Simulation summary

an isolated pair of neutral Al and Br atoms (lowest electronic state found, the interaction energy over the bare nuclei's repulsion) was studied in scalar-relativistic r2SCAN (remark: not checked against measurements), where its screening function of the repulsive pair potential at 0.2 Å equals 0.264, its screening function of the repulsive pair potential at 0.25 Å equals 0.207, its screening function of the repulsive pair potential at 0.3 Å equals 0.162, its screening function of the repulsive pair potential at 0.35 Å equals 0.128, its screening function of the repulsive pair potential at 0.4 Å equals 0.104 and its screening function of the repulsive pair potential at 0.45 Å equals 0.0855.
An O atom (bonded to 3 Ga; 2.73 Å from the defect) at an O vacancy holding two H (charge +2; as one H on metal and a hydroxyl; the missing O was bonded to 3 Ga; nearest metals Ga at 2.0 Å, Ga at 2.2 Å, Ga at 2.6 Å, Ga at 3.2 Å and Ga at 3.4 Å) in amorphous In-Ga oxide (In:Ga = 1:5) was studied in DFT (r2SCAN) (remark: not checked against measurements; a learned potential made the glass; without the cell's charged background, about 0.2 eV higher per unit of positive charge; with the core hole its sign may differ), where its O 1s binding energy shift without final-state effects, relative to the O average in the defect-free film equals -0.21 eV and its change in the atom's initial-state O 1s binding energy on introducing the defect equals -0.09 eV.
Within RPBE//rev-vdW-DF2, the reaction Ru(C6H6)(chd)* → Ru(C6H6)* + chd* on Al-terminated RuAl(100) (chd: 1,3-cyclohexadiene) (remark: a lower path, on which other bonds change too, may exist; a much lower path may exist; no saddle, and the path may rise further; the reactant is unbound in this method, so this means little) is found to have an energy barrier of the proposed pathway from the adsorbed reactant of 3.78 eV.
The reaction C2H5S* → C2H5* + S* at a full inhibitor layer of ethanethiol (bound by EtSH → C2H5S* + ½ H2; 6.1 per nm²) on clean Cu(111) surface (1.48 nm² supercell) was studied in RPBE//r2SCAN+rVV10 (remark: r2SCAN+rVV10 missed its lab check on layers' densities and losses; a higher saddle may lie on the way; a surface atom is also pulled from its site), where its reaction barrier equals 1.17 eV.